{"compound": "As3 Ga2 In1(010) surface", "space_group": "Imm2", "system": "18.7-Å-thick slab", "method": "PBE", "⟨dNN⟩ [Å]": 2.508, "slab thickness between the outermost nuclei [Å]": 17.33, "smallest interatomic separation [Å]": 2.457}
{"compound": "ZnSnS2", "space_group": "R3m", "system": "sheet, 3 layers", "method": "rev-vdW-DF2", "⟨dNN⟩ [Å]": 2.441, "separation of the outermost nuclei along the surface normal [Å]": 20.26, "average layer-to-layer distance [Å]": 7.750}
{"compound": "copper indium diselenide(11-20) surface", "space_group": "R3m", "system": "8.2-Å-thick slab", "method": "PBEsol", "⟨dNN⟩ [Å]": 2.416, "slab thickness between the outermost nuclei [Å]": 6.666, "smallest interatomic separation [Å]": 2.311}
{"compound": "ordered Mg0.5Zn0.5HfO3", "space_group": "R3", "method": "r2SCAN", "remark": "doubtful", "⟨dNN⟩ [Å]": 2.020}
{"compound": "trigonal strontium digermanide(11-20) surface", "system": "6.2-Å-thick slab", "method": "r2SCAN", "⟨dNN⟩ [Å]": 2.811, "smallest interatomic separation [Å]": 2.488}
{"compound": "ordered GeS0.5Se0.5", "space_group": "Pmc2_1", "system": "nanosheet, thickness of 4 layers", "method": "rev-vdW-DF2", "⟨dNN⟩ [Å]": 2.487, "separation of the outermost nuclei along the surface normal [Å]": 18.78, "average layer-to-layer distance [Å]": 5.387}
{"compound": "ordered W0.25Mo0.75N(11-20) surface", "space_group": "P-6m2", "system": "5.7-Å-thick slab", "method": "PBEsol", "⟨dNN⟩ [Å]": 2.065, "slab thickness between the outermost nuclei [Å]": 4.079, "smallest interatomic separation [Å]": 2.041}
{"compound": "Zr2TiN3", "space_group": "I4/mmm", "system": "(110) surface, 4.5 Å film", "method": "PBE", "⟨dNN⟩ [Å]": 2.163, "slab thickness between the outermost nuclei [Å]": 2.314, "smallest interatomic separation [Å]": 2.099}
{"compound": "B2 Fe1 Ni1(010) surface", "space_group": "Pmn2_1", "system": "10.2-Å-thick slab", "method": "PBEsol", "remark": "doubtful", "⟨dNN⟩ [Å]": 1.940, "slab thickness between the outermost nuclei [Å]": 9.060, "smallest interatomic separation [Å]": 1.809}
{"compound": "Mo1 Se1 Te1", "space_group": "P-3m1", "system": "nanosheet, 1-layer", "method": "rev-vdW-DF2", "⟨dNN⟩ [Å]": 2.608, "separation of the outermost nuclei along the surface normal [Å]": 3.493, "cell parameter a [Å]": 3.415}
{"compound": "rock-salt TiN", "space_group": "Fm-3m", "system": "(001) surface, 8.3 Å film", "method": "LDA", "⟨dNN⟩ [Å]": 2.017, "slab thickness between the outermost nuclei [Å]": 6.347, "smallest interatomic separation [Å]": 1.949}
{"compound": "lanthanum oxyiodide", "space_group": "P4/nmm", "system": "nanosheet, thickness of 2 layers", "method": "r2SCAN+D3(BJ)", "⟨dNN⟩ [Å]": 2.754, "separation of the outermost nuclei along the surface normal [Å]": 15.35, "average layer-to-layer distance [Å]": 9.186}
{"compound": "ordered GaSe0.5S0.5", "space_group": "R3m", "system": "nanosheet, 1-layer", "method": "PBE+D3(BJ)", "⟨dNN⟩ [Å]": 2.420, "separation of the outermost nuclei along the surface normal [Å]": 4.750, "cell parameter a [Å]": 3.691}
{"compound": "Cs2GeCl6", "system": "(111) film, about 11 Å thick, with Cu for the outermost Cs", "method": "LDA", "⟨dNN⟩ [Å]": 2.312, "separation of the outermost nuclei along the surface normal [Å]": 8.398, "distance from a substituted site to the nearest host atom in the film [Å]": 2.175}
{"compound": "ordered CrICl0.5Br1.5", "system": "nanosheet", "method": "r2SCAN", "⟨dNN⟩ [Å]": 2.513, "separation of the outermost nuclei along the surface normal [Å]": 3.116, "cell parameter a [Å]": 6.610, "b-axis length [Å]": 11.17, "average nearest-neighbor distance around Cl (CN = 2) [Å]": 2.374, "average nearest-neighbor distance around I (CN = 2) [Å]": 2.712}
{"compound": "Co1 Fe1 Mn1 Pt1(110) surface", "space_group": "P4mm", "system": "4.1-Å-thick slab", "method": "PBE", "⟨dNN⟩ [Å]": 2.448, "slab thickness between the outermost nuclei [Å]": 2.162, "smallest interatomic separation [Å]": 2.324}